Computed values

We ran HSE06 hybrid DFT on InAlS3 in Cmc21 and found that its computed band gap of the monolayer is 3.13 eV.
When ErAgP<sub>2</sub>Se<sub>6</sub> in P-31c is calculated with HSE06 hybrid DFT (remark: 4f levels left out), the computed band gap of the monolayer is 2.63 eV.
When CdIn<sub>2</sub>I<sub>2</sub>Cl<sub>2</sub> in C2/m is calculated with HSE06 hybrid DFT, the computed band gap of the monolayer is 3.32 eV.
We ran HSE06 hybrid DFT on RaB2H6 in R3m and found that its computed band gap of the monolayer is 5.46 eV.
We ran r2SCAN+rVV10 on NbSe<sub>2</sub>Br<sub>2</sub> in P-1 and found that its computed band gap of the monolayer is 1.40 eV and its computed monolayer direct band gap is 1.41 eV.
When SmHoS2Br2 in Pmm2 is calculated with HSE06 hybrid DFT (remark: 4f levels left out), the computed band gap of the monolayer is 3.84 eV.
When V2O3(SeO3)2 in P21/c is calculated with HSE06 hybrid DFT, the computed band gap of the monolayer is 3.45 eV.
We ran HSE06 hybrid DFT on Cu(IO3)2 in P21/m and found that its computed band gap of the monolayer is 3.63 eV.